DFT results

| compound | system | functional | remark | result |
|---|---|---|---|---|
| otherwise H-covered Ge(001)-2×1 | reaction GeH3* + H* → GeH2* + H2(g) (elimination from an adsorbed fragment; the group's H leaves with the other site's H) at the two atoms of one dimer (Ge-GeH3 and Ge-H), 2.56 nm² cell | HSE06-D3(BJ)//r2SCAN+rVV10 | not checked against measurements; a lower path may exist; may be too high, as the path was followed without spin; the path's product lies well above the lowest | reverse reaction barrier relative to the adsorbed product state 0.40 eV |
| α-cristobalite SiO2(101) with 4.9 single silanols per nm² | etch step (*NH)(*O)2SiF + H(g) → (*O)2SiHF + *NH• (H• breaking the Si-N back bond, from the Si side; NH in place of one of the site's O neighbours), 1.63 nm² cell | RPBE//r2SCAN+rVV10 | r2SCAN+rVV10 missed its lab check on barriers; semilocal DFT tends to lower or remove radicals' barriers; the product is barely a minimum; the saddle may be that of another motion | reverse barrier 0.03 eV |
| a regular In-O bond near the interface of amorphous SiO2 on amorphous InGaZnO4 (model 2) | 0.2 Å into the amorphous SiO2 from interface 2, total charge 0, reaction: In-O + H2O → In-OH + H-O | RPBE | one path at one site in one model; the bonds that change differ from those named; not checked against measurements | reverse barrier 0.37 eV |
| an O vacancy near the interface of monoclinic HfO2(001) on amorphous SiO2 | 6.0 Å into the amorphous SiO2 from interface 1, total charge 0, reaction: Si-Si + H2 → Si-H + H-Si | r2SCAN | one path at one site in one model; an end point may not be fully relaxed; not checked against measurements | reverse barrier 2.51 eV |
| fluorinated w-ZnO(10-10) (11.9 F/nm²) | ligand transfer F* + Al(C2H5)3 → C2H5* + AlF(C2H5)2, which hands C2H5 to a top Zn atom (originally bonded to 4 F and 1 O), lateral cell area of 1.34 nm² | rev-vdW-DF2//r2SCAN+rVV10 | r2SCAN+rVV10 missed its lab check on barriers; a higher saddle may lie on the way; a lower path may exist; its electronic state is in doubt; the surface is metastable, as it has a lower form | activation energy of the reverse reaction, measured from the adsorbed products 1.00 eV; maximum energy climb along the path through desorption, from any state to a later one 1.46 eV |
| a-Al2O3 with 7.2 OH/nm² | etch step *Al + *OH + HCl(g) + H2O(g) → *Al-Cl + H2O(g) + H2O(g) (HCl turning OH into H2O, with H2O as the proton's relay), lateral cell area of 1.11 nm² | HSE06-D3(BJ)//r2SCAN+rVV10 | not checked against measurements; a barrierless path may exist; a higher saddle may lie on the way; one patch of a glass that a learned potential made; other bonds change too; the saddle covers only a later part of the step; the saddle covers only part of the step; the saddle may be that of another motion; the surface is metastable, as it has a lower form | activation energy of the reverse reaction, measured from the adsorbed products 0.26 eV |
| normal Si-Si bond near the interface between Si(001) and Si4O5N2 | 0.1 Å into the amorphous Si4O5N2 from interface 2, total charge +1, reaction: Si-H-Si → Si-Si + H on a nearby anion | HSE06 | one path at one site in one model; an end point may not be fully relaxed; more than one step, with one saddle converged; the products have a lower arrangement; not checked against measurements | reverse barrier 1.00 eV |
| Si(111), with one H on each top Si atom | etch step (*Si)3SiBr + Br(g) → (*Si)2SiBr2 + *Si• (Br• breaking the Si-Si back bond), 1.15 nm² cell | HSE06-D3(BJ)//r2SCAN+rVV10 | this method missed its lab check on barriers; a barrierless path may exist; its electronic state is in doubt; semilocal DFT tends to lower or remove radicals' barriers; the etchant has already bound at the start; the saddle covers only part of the step; the saddle may be that of another motion | reverse barrier 0.21 eV |
| ordinary Zn–O bond in the vicinity of the interface of amorphous Al2O3 on amorphous InGaZn4O7 | 0.1 Å into the amorphous InGaZn4O7 from interface 2, total charge 0, reaction: Zn-O + H2O → Zn-OH + H-O | RPBE | one path at one site in one model; the bonds that change differ from those named; an end point may not be fully relaxed; more than one step, with one saddle converged; the path dips below its end; not checked against measurements | reverse barrier 0.97 eV |
| a-InGaZnO4 with 6.9 OH/nm² | etch step *In + *OH + HF(g) + HF(g) → *In-F + HF(g) + H2O(g) (HF turning OH into H2O, with a second HF as the proton's relay, with its F going to In), lateral cell area of 1.16 nm² | rev-vdW-DF2//r2SCAN+rVV10 | not checked against measurements; a higher saddle may lie on the way; one patch of a glass that a learned potential made; the saddle covers only a later part of the step; the saddle covers only part of the step; the surface is metastable, as it has a lower form | activation energy of the reverse reaction, measured from the adsorbed products 0.02 eV |
| O dangling bond with one Si back-bond near the SiO2/Si(001) interface (model 2) | 3.4 Å into the amorphous SiO2 from interface 2, total charge 0, reaction: O-H → bare O + H in a nearby bond | HSE06 | one path at one site in one model; an end point may not be fully relaxed; the path dips below its end; not checked against measurements | reverse barrier 0.46 eV; energy of the final state relative to the initial state 3.26 eV |
| H/Si(001)-(2×1), H-covered everywhere but the reaction site | reaction SiH3* → SiH* + H2(g) (elimination from an adsorbed fragment; the group's H leaves with one of its own H atoms) at the two atoms of one dimer (Ge-SiH3 and Ge-H), 2.36 nm² slab cell | ωB97M-V//r2SCAN+rVV10 with a CCSD(T) cluster correction | not checked against measurements; other bonds change too | reverse reaction barrier relative to the adsorbed product state 0.34 eV |
| AsGaIn≡As• defect near the interface of Al2O3 on As-ended In0.5Ga0.5As(001) | 1.3 Å into the In0.5Ga0.5As from interface 1, the upper As-terminated (001) face of In0.5Ga0.5As against Al2O3, total charge 0, reaction: As• + H2O → As-OH + H | r2SCAN | one path at one site in one model; the released atom ends up bonded, not free; an end point may not be fully relaxed; more than one step, with one saddle converged; not checked against measurements | reverse barrier 0.34 eV |
| Si dangling bond, Si_3 backbonds, near the SiO2/Si0.75Ge0.25(001) interface with Si0.75Ge0.25 pseudomorphic to Si | 0.8 Å into the Si0.75Ge0.25 from interface 2, total charge 0, reaction: Si• + H2O → Si-OH + H | r2SCAN+rVV10 | one path at one site in one model; the bonds that change differ from those named; the released atom ends up bonded, not free; not checked against measurements | reverse barrier 0.93 eV |
| monoclinic HfO2(001) after amination, with 3.8 bridging NH2 and 3.8 bridging OH per nm² | etch step *Hf + *OH + HI(g) → *Hf-I + H2O(g) (HI turning OH into H2O), lateral cell area of 1.06 nm² | ωB97M-V//r2SCAN+rVV10 | not checked against measurements; other bonds change too; the surface is metastable, as it has a lower form | activation energy of the reverse reaction, measured from the adsorbed products 1.53 eV; maximum energy climb along the path through desorption, from any state to a later one 2.44 eV |
| Si dangling bond with three C back bonds near the interface of SiO2 on 4H-SiC{0001} polar faces | 0.8 Å into the 4H-SiC from interface 1, the Si face, (0001), of 4H-SiC against SiO2, total charge 0, reaction: Si• + HCl → Si-Cl + H | HSE06 | one path at one site in one model; the released atom ends up bonded, not free; an end point may not be fully relaxed; not checked against measurements | reverse barrier 2.42 eV |
| ordinary Zn–O bond in the vicinity of the interface of amorphous HfO2 on amorphous InGaZnO4 | 0.4 Å into the amorphous HfO2 from interface 1, total charge 0, reaction: Zn-O + H2 → Zn-H + H-O | r2SCAN | one path at one site in one model; the products have a lower arrangement; not checked against measurements | reverse barrier 0.38 eV |
| H-precovered 4H-SiC(000-1) surface with bilayer steps, bare only where the reaction needs open sites | reaction GeH4(g) → GeH3* + H* (dissociative adsorption) at two neighbouring atoms of a step's edge (bare Si and bare Si), 2.62 nm² slab cell | r2SCAN+rVV10 | this method missed its lab check on barriers; a barrierless path may exist; a spin crossing wasn't calculated; its electronic state is in doubt | reverse barrier 2.91 eV |
| GaN(10-10) passivated with a single NH2 on every outermost Ga and a single H on every outermost N | etch step *NH + HCl(g) → Cl (on 1 Ga) + *NH-H (HCl splitting its H-Cl bond), periodic slab with a lateral area of 0.99 nm² | RPBE//r2SCAN+rVV10 | not checked against measurements; a barrierless path may exist; a higher saddle may lie on the way; the saddle covers only a later part of the step; the saddle covers only part of the step | reverse barrier 0.20 eV |
| O vacancy near the interface of Hf0.5Zr0.5O2/SiO2 on the Si(001) substrate | 4.6 Å into the amorphous Hf0.5Zr0.5O2 from interface 2, the first interface of SiO2 with Hf0.5Zr0.5O2, total charge +1, reaction: H in the O vacancy → the vacancy + H on a nearby anion | HSE06 | one path at one site in one model; an end point may not be fully relaxed; more than one step, with one saddle converged; the end differs between HSE06 and r2SCAN; not checked against measurements | reverse barrier 0.61 eV |
| β-Si3N4(0001) with 6.0 NH2 and 6.0 NH per nm² | etch step (*N)2(*NH)Si(NH2) + HF(g) → (*N)2(*NH)SiF + NH3(g) (HF replacing NH2, with a neighbouring group of the surface as the proton's relay), 1.50 nm² cell | ωB97M-V//r2SCAN+rVV10 with a CCSD(T) cluster correction | r2SCAN+rVV10 missed its lab check on barriers; a higher saddle may lie on the way; the saddle covers only a later part of the step; the saddle covers only part of the step | activation energy of the reverse reaction, measured from the adsorbed products 2.38 eV |
| an N dangling bond (backed by three Ga) near the interface of SiO2 on GaN(1-100) | 0.8 Å into the GaN from interface 1, total charge 0, reaction: N• + H2 → N-H + H | HSE06 | one path at one site in one model; the products have a lower arrangement; not checked against measurements | reverse barrier 0.56 eV; energy of the final state relative to the initial state -0.49 eV |
| a Ga dangling bond (backed by three N) near the interface of Al2SiO5 on GaN(0001) | 0.9 Å into the GaN from interface 1, the Ga face, (0001), of GaN against Al2SiO5, total charge 0, reaction: Ga• + H2 → Ga-H + H | LC-ωPBE | one path at one site in one model; the end was held apart, and is no minimum; the released atom ends up bonded, not free; not checked against measurements | reverse barrier 0.17 eV; energy of the final state relative to the initial state 0.34 eV |
| an N vacancy near the interface of Si3N4 on Si(001) | 0.1 Å into the Si from interface 1, total charge +2, reaction: H in the N vacancy → the vacancy + H on a nearby anion | HSE06 | one path at one site in one model; the products have a lower arrangement; not checked against measurements | reverse barrier 1.32 eV; energy of the final state relative to the initial state 1.08 eV |
| near-interface V_O, a-Al2O3 on bixbyite In2O3(001) | 5.2 Å into the amorphous Al2O3 from interface 1, total charge +1, reaction: H in the O vacancy → the vacancy + H on a nearby anion | r2SCAN | one path at one site in one model; may include a change elsewhere in the stack; the products have a lower arrangement; not checked against measurements | reverse barrier 0.14 eV; energy of the final state relative to the initial state 2.42 eV |
| chlorinated rutile TiO2(110) surface with 2.6 terminal and 2.6 bridging Cl atoms per nm² | etch step *TiCl2 + *O + HF(g) + H2O(g) → *TiCl2-F + *O-H + H2O(g) (HF splitting its H-F bond over TiCl2 and O, with H2O as the proton's relay), initial bonds (Å) of one Ti at the site: O 1.83, O 1.84, O 1.96, O 2.01, Cl 2.47, Cl 2.50, cell area (nm²): 1.15 | RPBE//r2SCAN+rVV10 | not checked against measurements; a barrierless path may exist; a higher saddle may lie on the way; includes the strain of a crowded layer; other bonds change too; sensitive to the slab's thickness; the barrier may be largely the molecule's release from another site; the product isn't quite the equation's; the saddle covers only a later part of the step; the saddle covers only part of the step | activation energy of the reverse reaction, measured from the adsorbed products 0.26 eV |
| Si dangling bond (backed by two O and one Ge) near the interface of SiO2 on Ge(001) | 1.1 Å into the amorphous SiO2 from interface 2, total charge 0, reaction: Si• + H2O → Si-OH + H | HISS | one path at one site in one model; the bonds that change differ from those named; the released atom ends up bonded, not free; an end point may not be fully relaxed; more than one step, with one saddle converged; the path dips below its end; not checked against measurements | reverse barrier 0.98 eV |
| hydroxylated bixbyite Y2O3(111), with 3.1 bridging OH per nm² | reaction O-H* + HfCl4 → O-HfCl3* + HCl (first ligand exchange), 1.94 nm² cell | HSE06-D3(BJ)//r2SCAN+rVV10 | r2SCAN+rVV10 missed its lab check on barriers; a barrierless path may exist; a lower path may exist; other bonds change too; the saddle may be that of another motion | reverse reaction barrier relative to the adsorbed product state 0.09 eV; overall barrier height, largest energy difference between any state and a later, higher one, counting desorption 2.04 eV |
| an N vacancy near the interface of Si3N4 on the polar faces of GaN | 6.0 Å into the GaN from interface 2, the N face, (000-1), of GaN against Si3N4, total charge +2, reaction: H in the N vacancy → the vacancy + H on a nearby anion | HSE06 | one path at one site in one model; the products have a lower arrangement; not checked against measurements | reverse barrier 1.26 eV; energy of the final state relative to the initial state 1.11 eV |
| hydroxylated tetragonal SrTiO3(001), SrO-ended, with 3.3 OH that bridge two Sr and 3.3 lattice OH per nm² | etch step *Sr + *OH + HF(g) + NH3(g) → *Sr-F + H2O(g) + NH3(g) (HF turning OH into H2O, with NH3 as the proton's relay, with its F going to Sr), lateral cell area of 1.21 nm² | HSE06-D3(BJ)//r2SCAN+rVV10 | not checked against measurements; a barrierless path may exist; a higher saddle may lie on the way; the saddle covers only a later part of the step; the saddle covers only part of the step; the saddle may be that of another motion; the surface is metastable, as it has a lower form | activation energy of the reverse reaction, measured from the adsorbed products 0.43 eV |
| As_2O≡Ga• centre near the interface of Al2O3 on Ga-terminated GaAs(001) | 0.5 Å into the GaAs from interface 2, the lower cation-terminated (001) face of GaAs against Al2O3, total charge 0, reaction: Ga• + NH3 → Ga-NH2 + H | r2SCAN | one path at one site in one model; the released atom ends up bonded, not free; not checked against measurements | reverse barrier 0.39 eV |
| bare NiSi(010), in the setting Pnma, whose b is the shortest axis | etch step CCl4(g) → CCl2 (on 2 Ni) + 2 Cl (each on 1 Si), where the CCl2 is held only through its Cl, with no bond from its C to the surface (CCl4 breaking its C-Cl bond), 1.13 nm² cell | r2SCAN+rVV10 | not checked against measurements; a far lower form of the product probably exists; a structure isn't fully relaxed; the surface is metastable, as it has a lower form | reverse barrier 1.77 eV |